Simulation summary

## CaCu2P4 (I4/mmm, no. 139)
SevenNet-0 (machine-learned potential) results
volume: 18.2 Å³/atom

## CsKH2Br4 (I422)
r2SCAN+SOC results
volume: 31.9 Å³/atom

## CuTi2P3 (P-4m2, no. 115)
PBEsol results
volume: 14.0 Å³/atom

## Cs2MoCl4Br2 (I4/mmm, no. 139)
r2SCAN results
volume: 32.9 Å³/atom

## TiNiSi4 (R-3m, no. 166)
PET-OMAD-S (machine-learned potential) results
volume: 14.4 Å³/atom

## ScZnAlO4 (R3m, no. 160), -2.4% uniaxial strain parallel to [0001]
PBEsol results
volume: 10.7 Å³/atom

## NaYLuF7 (Amm2, no. 38)
PBEsol results
volume: 16.2 Å³/atom

## Ga2Se2S (Cm, no. 8), (100)-plane biaxial strain: -1.5%
rVV10 results
volume: 22.9 Å³/atom

## InAlGa2P4 (Pmm2)
r2SCAN+D4 results
volume: 21.4 Å³/atom

## BaMg2O3 (Immm, no. 71), (010)-plane biaxial strain: -2.25%
PBEsol results
volume: 12.8 Å³/atom

## Ti2PdNi3Al2 (P-4m2, no. 115)
HSE06 results
volume: 13.1 Å³/atom

## Si7Sn (I-42m)
r2SCAN results
volume: 21.6 Å³/atom